Calculations on SrGeV2O8 in C2/m, No. 12 with r2SCAN (remark: has imaginary modes) yield a maximum imaginary frequency in the phonon spectrum (given as negative) of -52 cm⁻¹, a highest lattice vibrational frequency of 1012 cm⁻¹ and a highest zone-center longitudinal optical phonon frequency of 1012 cm⁻¹.

With r2SCAN, we obtain for LuBiO4 in P2/c (remark: has imaginary modes) a maximum imaginary frequency in the phonon spectrum (given as negative) of -18 cm⁻¹ and a highest lattice vibrational frequency of 658 cm⁻¹.

With r²SCAN+rVV10, we obtain for TaAsO4 in C2/m, No. 12 (remark: has imaginary modes) a maximum imaginary frequency in the phonon spectrum (given as negative) of -13 cm⁻¹, a highest lattice vibrational frequency of 940 cm⁻¹ and a highest zone-center longitudinal optical phonon frequency of 940 cm⁻¹.

Calculations on cubic Cs3Sb with r²SCAN+rVV10 (remark: has imaginary modes) yield a maximum imaginary frequency in the phonon spectrum (given as negative) of -19 cm⁻¹, a highest lattice vibrational frequency of 94 cm⁻¹ and a highest zone-center longitudinal optical phonon frequency of 94 cm⁻¹.

Calculations on MnK4Cl6 in Im-3m, No. 229 with r²SCAN+U+rVV10 (remark: has imaginary modes) yield a maximum imaginary frequency in the phonon spectrum (given as negative) of -36 cm⁻¹, a highest lattice vibrational frequency of 237 cm⁻¹ and a highest zone-center longitudinal optical phonon frequency of 237 cm⁻¹.

Calculations on BaSc2O7B2 in R32, No. 155 with r2SCAN (remark: has imaginary modes) yield a maximum imaginary frequency in the phonon spectrum (given as negative) of -35 cm⁻¹, a highest lattice vibrational frequency of 1357 cm⁻¹ and a highest zone-center longitudinal optical phonon frequency of 1357 cm⁻¹.

With r²SCAN+rVV10, we obtain for AsTeSe2 in P1 (remark: has imaginary modes) a maximum imaginary frequency in the phonon spectrum (given as negative) of -12 cm⁻¹, a highest lattice vibrational frequency of 273 cm⁻¹ and a highest zone-center longitudinal optical phonon frequency of 272 cm⁻¹.

With r²SCAN+U, we obtain for MnGdLiO3 in Cmcm, No. 63 (remark: has imaginary modes) a maximum imaginary frequency in the phonon spectrum (given as negative) of -207 cm⁻¹.

With r2SCAN, we obtain for BiTi8O7 in Cmmm (remark: has imaginary modes) a maximum imaginary frequency in the phonon spectrum (given as negative) of -12 cm⁻¹.

Calculations on tetragonal TiBaO3 in P4mm, No. 99 with r2SCAN (remark: has imaginary modes) yield a maximum imaginary frequency in the phonon spectrum (given as negative) of -129 cm⁻¹, a highest lattice vibrational frequency of 779 cm⁻¹ and a highest zone-center longitudinal optical phonon frequency of 739 cm⁻¹.

Calculations on Nb2Ti2La2Ba3O15 in P-3m1, No. 164 with r2SCAN (remark: has imaginary modes) yield a maximum imaginary frequency in the phonon spectrum (given as negative) of -126 cm⁻¹, a highest lattice vibrational frequency of 830 cm⁻¹ and a highest zone-center longitudinal optical phonon frequency of 830 cm⁻¹.

With r2SCAN, we obtain for CrAg2S2F in P-3m1, No. 164 (remark: has imaginary modes) a maximum imaginary frequency in the phonon spectrum (given as negative) of -25 cm⁻¹ and a highest lattice vibrational frequency of 342 cm⁻¹.

With r²SCAN+rVV10, we obtain for Tl6ICl5 in C2/m, No. 12 (remark: has imaginary modes) a maximum imaginary frequency in the phonon spectrum (given as negative) of -22 cm⁻¹, a highest lattice vibrational frequency of 171 cm⁻¹ and a highest zone-center longitudinal optical phonon frequency of 171 cm⁻¹.

With r2SCAN, we obtain for BaZn3V2O10H2 in R-3m, No. 166 (remark: has imaginary modes) a maximum imaginary frequency in the phonon spectrum (given as negative) of -21 cm⁻¹, a highest lattice vibrational frequency of 3123 cm⁻¹ and a highest zone-center longitudinal optical phonon frequency of 3123 cm⁻¹.

Calculations on RhPt2ZnO6 in Cmmm, No. 65 with r2SCAN (remark: has imaginary modes) yield a maximum imaginary frequency in the phonon spectrum (given as negative) of -152 cm⁻¹.

With r2SCAN, we obtain for Ti2Cu2Eu2Ba2O11 in P4/mmm, No. 123 (remark: has imaginary modes) a maximum imaginary frequency in the phonon spectrum (given as negative) of -140 cm⁻¹.